1. nickel monosilicide–gallium phosphide (100) interface: r²SCAN interface energy 1.32 J m-2
2. holmium–indium phosphide (100) interface: r²SCAN interface energy -3.95 J m-2
3. Y₃Si₅–aluminum phosphide (001) interface: r²SCAN interface energy 0.286 J m-2
4. tungsten carbide–Ga₂AsP(001) interface: r²SCAN interface energy 2.58 J m-2
5. titanium monosilicide–InAlP₂(110) interface: r²SCAN interface energy 0.739 J m-2
6. titanium–cadmium selenide (0001̄) interface: r²SCAN interface energy -1.39 J m-2
7. tantalum diboride–cadmium sulfide (101̄0) interface: r²SCAN interface energy 0.304 J m-2
8. diplatinum silicide–SiGe(100) interface: r²SCAN interface energy 0.377 J m-2
9. indium–Ga₂AsSb(110) interface: r²SCAN interface energy 0.308 J m-2
10. Pt on Cd2SeTe(110): r²SCAN interface energy 0.428 J m-2
11. palladium silicide–zinc sulfide (001) interface: r²SCAN interface energy 1.36 J m-2
12. Sr₅Ge₃–SiGe(110) interface: r²SCAN interface energy 0.463 J m-2